DFT results

tetragonal LaAgO (P4/nmm) / HSE / energy of formation: -2.05 eV per atom
tetragonal ZrAgCd2 (P4/mmm) / MACE-MPA-0 (machine-learned potential) / energy of formation: -0.03 eV per atom
triclinic Sr2MgWO6 (P-1) / GGA-PBEsol / energy of formation: -2.84 eV per atom
rhombohedral In4Al4SbAs7 (R3m) / r²SCAN+rVV10 (remark: doubtful: it includes the strain energy of another functional's geometry) / energy of formation: -0.40 eV per atom